| compound | space group | method | remark | enthalpy of mixing ΔH_mix from the R3 end members Ga7As4Sb3 and Ga7P4Sb3 [meV per atom] |
|---|---|---|---|---|
| Ga7As2P2Sb3 | No. 1 | PBEsol | doubtful: it includes the strain energy of another functional's geometry | 0.795 |